At the HSE06 hybrid DFT level, interstitial N next to interstitial O in 4H-SiC (P63mc) (4H polytype, charge +2, spin 1/2, about Cs symmetry, nucleus: Si with 4 C at 1.85 to 1.90 Å, 2.77 Å from the atom with the most spin, mean of 2 alike) (remark: the isotropic part lacks core polarization) shows an isotropic hyperfine constant a(²⁹Si) of -52.3 MHz and an axial component b of the ²⁹Si hyperfine tensor (A∥ = a + 2b) of -8.09 MHz.

At the ωB97X-D3(BJ) level, gaseous SnCl2⁺ (doublet, cation of: tin dichloride) shows a q_Hirshfeld(Sn) of 0.92 e, a Hirshfeld charge per Cl atom of 0.04 e, a net Hirshfeld spin population at the Sn site of 0.53 and a Hirshfeld Nα − Nβ for each Cl atom of 0.24.

At the r2SCAN ΔSCF on r2SCAN+rVV10 geometries level, a Zr atom (bonded to 3 N and 5 C) of intact adsorbed ZrCp(NMe2)3 on clean (0001) surface of ruthenium (coverage 0.99 per nm²) (remark: not checked against measurements; less sure for a transition metal in a compound) shows a core-level Zr 3d5/2 binding-energy shift (relative to Zr bonded to 3 N and 5 C in gaseous ZrCp(NMe2)3, after adding the adsorbate-free surface's work function) of 0.08 eV, an initial-state part of the Zr 3d5/2 shift (relative to Zr bonded to 3 N and 5 C in gaseous ZrCp(NMe2)3, after adding the adsorbate-free surface's work function) of 2.62 eV and a final-state (screening) part of the Zr 3d5/2 shift (relative to Zr bonded to 3 N and 5 C in gaseous ZrCp(NMe2)3, after adding the adsorbate-free surface's work function) of -2.54 eV.

According to HSE06 on r2SCAN geometries, an O atom (bonded to 1 In and 2 Ga; 3.03 Å from the defect) at interstitial H (charge +1; as a hydroxyl; nearest metals Ga at 2.4 Å, In at 2.4 Å, Zn at 2.5 Å, Ga at 2.6 Å and Ga at 2.9 Å) in a-In–Ga–Zn–O with cation ratio In:Ga:Zn = 2:3:1 (remark: such values missed their lab check; a learned potential made the glass) has a ¹⁷O C_Q of 5.95 MHz.

According to r2SCAN with a full core hole, an O atom (neighbours Zn at 2.08 Å (which has 4 O), In at 2.18 Å (6 O), In at 2.19 Å (5 O), In at 2.27 Å (5 O)) in amorphous InGaZnO4 of low density (4.75 g/cm³) (defect-free, quenched sample 3, 1 eV broadening, energy scale calibrated to ZnO's measured peak) (remark: not checked against measurements; a learned potential made the glass) has an O K-edge σ_abs at peak 1 of 3 of 1.22 Mb, an O K-edge XAS peak cross-section (peak 2 of 3) of 0.67 Mb and an absolute height of the 3rd of 3 oxygen K-edge absorption peaks of 0.69 Mb.

According to r2SCAN on r2SCAN+rVV10 geometries, a Pca2_1 HfO2 (101) slab in vacuum (5 cation layers) (polar axis c, bare) (remark: not checked against measurements; it may have no barrier to the lower form; only metastable) has an E_vac at the face with positive polarisation charge referenced to E_vac at the face with negative polarisation charge of -1.20 eV.

At the rev-vdW-DF2 level, the surface reaction CH3Br* → CH3* + Br* on the Al-terminated γ-TiAl(110) surface (remark: not checked against measurements) shows a ΔE_rxn (species adsorbed separately) of -1.23 eV.

According to r2SCAN+rVV10 on rescaled rev-vdW-DF2 geometries, a single molybdenum solute atom on a substitutional site 5.2 Å below the (110) surface of rhodium (remark: the same calculation in rev-vdW-DF2 missed its lab check on pure metals) has a ΔE_sub (Mo from Mo(s), Rh to Rh(s)) of -1.03 eV.

At the LAK on r2SCAN geometries level, SnO2 (P42/mnm) with a substitutional cerium concentration of 1.1×10²¹ cm⁻³ (4.17% of the tin positions) (periodic array of neutral dopants, at the undoped r2SCAN lattice, no spin-orbit coupling) (remark: not checked against measurements) shows a calculated host bandgap before doping of 2.197 eV and a calculated HOMO–LUMO gap of the doped supercell over the sampled k-points of 2.451 eV.

According to r2SCAN+rVV10, Mo-site Cr in free-standing 2H-MoSe2 single layer (remark: such values missed their lab check) has a (-/0) CTL above the VBM of 1.39 eV, a (-/0) CTL below the CBM of 0.18 eV, a charge-state transition energy E(0/-1) on the absolute vacuum scale of -4.19 eV, a (2-/-) CTL above the VBM of 2.26 eV, a (2-/-) CTL below the CBM of -0.69 eV and a charge-state transition energy E(-1/-2) on the absolute vacuum scale of -3.32 eV.

According to r2SCAN meta-GGA, the Σ67 (337)[1-10] symmetric tilt grain boundary in diamond-cubic Ge (remark: not checked against measurements) has a Griffith work of fracture of the perfect crystal on the boundary planes of 2.41 J m-2.

At the r2SCAN+rVV10 level, the RP-type layered perovskite Ba2TiO4 ((001) film at +2% biaxial strain, space group Cmcm) (remark: not checked against measurements) shows an avg. bond distance for Ba of 2.806 Å, a length of the shortest bond to any barium atom of 2.700 Å, an ECN of Ba of 8.7, a largest deviation of Ba from its ideal lattice site of 0.04 Å, an avg. bond distance for Ti of 1.961 Å and a length of the shortest bond to any titanium atom of 1.890 Å.

At the DFT (PBEsol) level, the P21/c monoclinic phase of ZrO2 with Mg dopants at 6.25% of cation sites and charge-neutralizing O vacancies at 3.12% of sites (stress-free, one quasi-random Zr30Mg2O62 cell) (remark: not checked against measurements) shows an energy difference from the polar Pca2_1 phase, E − E(Pca2_1) of -53.6 meV per formula unit.

According to optB88-vdW//rev-vdW-DF2, the reaction NiCl* → Ni* + Cl* on Al/Ni-terminated NiAl(110) precovered with 6.4 CH per nm² (0.94 nm² cell) (remark: this method puts whole depositions too far uphill; the surface itself rearranges; the layer rearranges into a lower form than its reference; the layer has a lower arrangement that the search missed) has a ΔE_rxn (species adsorbed separately) of -0.26 eV.

According to DD-PBE0 on HSE06 geometries, a zinc-vacancy complex in Si (charge -2, spin 1, about C3v symmetry, nucleus: Zn with 3 Si at 2.38 Å, part of the defect, 3.58 Å from the atom with the most spin) has a ⁶⁷Zn electric quadrupole coupling e²qQ/h of 51.8 MHz and an atomic spin population (Voronoi partitioning) of 0.018 electrons.

According to vdW-DF2, AsH3 on the bare TiN(100) surface (coverage 0.86 per nm², intact) (remark: the same calculation in r2SCAN+rVV10 missed its lab check; the program warned about an electronic state) has a binding energy to the surface (negative if bound) of -0.37 eV.

At the optB88-vdW//rev-vdW-DF2 level, hydrogen adatom layer on the HfN(100) surface exposing both hafnium and nitrogen (1.03 nm² cell) (remark: not checked against measurements; the program warned about an electronic state) shows an average formation energy per adsorbate at a coverage of 17.5 nm⁻², relative to gas-phase H2 of -0.26 eV, an average formation energy per adsorbate at a coverage of 19.5 nm⁻², relative to gas-phase H2 of -0.24 eV and an average formation energy per adsorbate at a coverage of 23.4 nm⁻², relative to gas-phase H2 of -0.15 eV.

At the LC-ωPBE-D3(BJ)/SMD//B3LYP-D4 level, the formation of Zn(OH)(NH2)(H2O)2 and Zn(OH)2(H2O)2 from NH3 and Zn(OH)(OZn(OH)(H2O)2)(H2O)2 in aqueous solution (undissociated molecules at 1 mol/L in pure water, no explicit solvent) (remark: checked against only a few measurements) shows a reaction free energy at 25 °C of 22.2 kJ/mol.

According to ωB97M-V/SMD//B3LYP-D4 with no outer waters, the aqueous [In(C6H5N3)(H2O)5]³⁺ ion (octahedral, singlet, ligand bound by 1 ring N, protonated at ring N; ligand, in any protonation state: benzotriazole) has a WBI(In–N_ring) of 0.41, a minimum indium–water Wiberg bond index of 0.31 and an In–H₂O Wiberg bond order (highest value) of 0.32.

According to r2SCAN meta-GGA, Ga-doped Si (Fd-3m, 9.2×10²⁰ cm⁻³, 1.85 at.% substitutional Ga) (periodic array of neutral dopants, at the undoped r2SCAN lattice, no spin-orbit coupling) (remark: not checked against measurements) has a shift of the lowest VBM sublevel (doped − undoped) of -0.608 eV, a SW of the lowest VBM sublevel of 9 %, a valence band edge shift due to doping (second split component from the bottom) of 0.172 eV and a spectral weight carried by the second-lowest component of the split valence band maximum of 90 %.

At the transition-state theory on r2SCAN+rVV10 level, bis(cyclopentadienyl)ruthenium adsorbed on amorphous SiO2 with 4.1 OH per nm² (1.45 nm² cell, gas at 10 Pa) (remark: not checked against measurements; one patch of a glass that a learned potential made; the slab has a lower form) shows a common logarithm of the fraction of sites occupied by the intact molecule at equilibrium at 250 °C, disregarding reactions of -3.6.

At the r2SCAN meta-GGA level, a Ga atom (neighbours O at 1.79, 1.81 and 1.83 Å; nearest metal Zn at 3.04 Å; 1.88 Å from the defect) at an O vacancy (charge +1; the missing O was bonded to 1 Ga and 2 Zn; nearest metals Zn at 1.7 Å, Ga at 1.9 Å, Zn at 2.5 Å, Zn at 3.4 Å and Zn at 3.4 Å) in amorphous Ga-Zn oxide (Ga:Zn = 1:2) (remark: a learned potential made the glass; this form is never the stable one in HSE06) shows a s-like net spin within the atom's PAW radius of 0.028 electrons, an atomic p spin population (PAW sphere) of 0.067 electrons and a l = 2 spin population in the atom's PAW augmentation sphere of 0.013 electrons.

At the LC-ωPBE-D3(BJ)/SMD//B3LYP-D4 with no outer waters level, the aqueous conversion of [Ru(C3H5O3)(H2O)4]²⁺ (octahedral, doublet, ligand bound by 1 alcohol OH and 1 carboxyl O, protonated at coordinated alcohol O) to [Ru(C3H5O3)(H2O)5]²⁺ (octahedral, doublet, ligand bound by 1 alcohol O, protonated at carboxyl O) (balanced by liquid water; ligand, in any protonation state: L-lactate) (remark: not checked against measurements) shows a ΔG° at 25 °C of 15.9 kJ/mol.

At the optB88-vdW//rev-vdW-DF2 level, Mo(C6H6) on O-precovered Mo(110) (8.0 O/nm²) (1.12 nm² cell) (remark: the same calculation in rev-vdW-DF2 missed its lab check on clean surfaces) shows a formation energy E_f with respect to solid molybdenum and gaseous CH4 and H2 of 5.68 eV.